Crystal & Symmetry & Case & Functional & Remark & Calculated band gap [eV] & expt. \\
\hline
HfZrPtSe6 & P3m1 & +1% biaxial strain in the (0001) plane, other dimensions held & sX-LDA & - & 0.15 & - \\
tetragonal PtNi₂Pb & I-4m2 & - & HSE06 & - & 0.00 & - \\
CaO & P63/mmc & +1.5% biaxial strain in the (0001) plane & HSE06 & - & 4.72 & unstrained CaO (Fm-3m): band gap 6.9 eV (direct, optical) \\
tetragonal RbInS₂ & I4/mcm & - & HSE06 & - & 3.29 & - \\
trigonal SrCuO₆I & P312 & [1-100] axis strained uniaxially by -0.75% & HISS & - & 3.49 & - \\
cubic RuRhGaGe & F-43m & - & AM05 & - & 0.00 & - \\
orthorhombic CuCrO₂ (cuprous chromite) & Cmcm & at 6 GPa & HSE06 & - & 3.22 & CuCrO2 (R-3m) at ambient pressure: band gap 3.2 eV \\
tetragonal CaTiAu₂Ge & I-4m2 & - & HSE06 & - & 0.00 & - \\
α-tin(II) sulfide & Pnma & - & r²SCAN+rVV10 & - & 0.95 & band gap 1.1 eV (orthorhombic, approximate) \\
triclinic Ag₂HgBr₂I₂ & P1 & -0.75% biaxial strain parallel to (010) & LAK & - & 1.66 & - \\
orthorhombic PtSiS & Pca2₁ & - & DD-r²SCANH & - & 1.78 & - \\
hexagonal NiWP₂ & P6₃/mmc & - & SOGGA & - & 0.00 & - \\
orthorhombic Mn₂GeSe₄ & Cmmm & at the lattice parameters of Mn₂SnSe₄ & HISS & doubtful & 0.89 & - \\
rhombohedral Ba₂CoAl & R3m & - & r²SCAN+rVV10 & - & 0.00 & - \\
rhombohedral LiCuHfBr₆ & R3 & - & SCAN & - & 2.06 & - \\
cubic Ba₂As & Fm-3m & - & HSE06 & - & 0.00 & - \\